Calculated properties

formula, space group, functional, remark, optical absorption edge at 1 μm⁻¹ (direct transitions only) [eV], computed absorption threshold measured from the band-gap energy [eV], optical absorption edge at 10 μm⁻¹ (direct transitions only) [eV], α_direct at λ = 589 nm [per μm], theoretical maximum power conversion efficiency of a 0.5 μm thick solar cell from direct absorption [%]
DyHo₃Li₄S₈, "R3̄m, No. 166", r2SCAN shifted to the HSE06 gap, 4f levels left out, 3.87, 1.01, 3.93, 0.00, 0.1
C₈H₁₅FN₆O₄S, "P1̄, No. 2", r2SCAN+rVV10 shifted to the HSE06 gap, -, 4.61, 0.07, 4.66, 0.00, 0.0
Ca2BiScO6, P21/c, r2SCAN shifted to the HSE06 gap, -, 4.16, 0.43, 4.31, 0.00, 0.0
Fr₂HfO₁₂Te₃, "R3̄m, No. 166", r2SCAN shifted to the HSE06 gap, -, 3.89, 0.57, 4.58, 0.00, 0.1
K4As2O7, C2/c, r2SCAN shifted to the HSE06 gap, -, 6.16, 0.68, 6.63, 0.00, 0.0
CaCoO₆Si₂, "C2/c, No. 15", r2SCAN+U shifted to the HSE06 gap, -, 4.91, 0.17, 7.29, 0.00, 0.0
K5TlF6, C2/m, r2SCAN shifted to the HSE06 gap, -, 6.12, 0.04, 6.27, 0.00, 0.0
F₂O₂PRb, "Pnma, No. 62", r2SCAN shifted to the HSE06 gap, -, 8.01, 0.71, 9.32, 0.00, 0.0
TiTa(PO4)3, R3c, r2SCAN shifted to the HSE06 gap, -, 4.84, 0.10, 5.03, 0.00, 0.0
BaF₆S, "C2, No. 5", r2SCAN shifted to the HSE06 gap, -, 6.22, 0.16, 6.24, 0.00, 0.0
Li3Y2ScS6, C2/m, r2SCAN shifted to the HSE06 gap, -, 3.80, 1.00, 3.94, 0.00, 0.4
tetragonal KN₃, -, r2SCAN shifted to the HSE06 gap, -, 5.88, 0.35, 6.03, 0.00, 0.0
F₆InKZr, "P3̄1c, No. 163", r2SCAN shifted to the HSE06 gap, -, 4.31, 0.00, 4.58, 0.00, 0.0
Zn3O(SO4)2, Cmcm, r2SCAN shifted to the HSE06 gap, -, 6.78, 1.16, 7.64, 0.00, 0.0
AlF₆Rh, "R3̄, No. 148", r2SCAN shifted to the HSE06 gap, -, 4.48, 0.10, 4.63, 0.00, 0.0
Li2SrSnO4, I-42m, r2SCAN shifted to the HSE06 gap, -, 4.53, 0.01, 4.90, 0.00, 0.0
Ga₂O₇Sb₂Sr, "R32, No. 155", r2SCAN shifted to the HSE06 gap, -, 4.59, 0.27, 4.60, 0.00, 0.0
C28H28N2NiO2S4, P-1, r2SCAN+rVV10 shifted to the HSE06 gap, -, 3.97, 0.91, 4.42, 0.00, 0.5
Br₄F₂HfTl₂, "C2/m, No. 12", r2SCAN+rVV10 shifted to the HSE06 gap, -, 4.56, 0.40, 4.67, 0.00, 0.0
RbBrO4, Pnma, r2SCAN shifted to the HSE06 gap, -, 6.36, 0.64, 6.86, 0.00, 0.0
CaNpO₆Pd, "P3̄1c, No. 163", r2SCAN shifted to the HSE06 gap, -, 3.37, 0.31, 3.67, 0.00, 2.2
EuN₈OSi₆, "Imm2, No. 44", r2SCAN shifted to the HSE06 gap, -, 4.27, 0.59, 4.97, 0.00, 0.0
C₁₆H₁₄N₂O₄Zn, "P1̄, No. 2", r2SCAN+rVV10 shifted to the HSE06 gap, -, 4.81, 0.31, 5.50, 0.00, 0.0
BrF₂NaSn, "P2₁/m, No. 11", r2SCAN shifted to the HSE06 gap, -, 4.23, 0.09, 4.51, 0.00, 0.0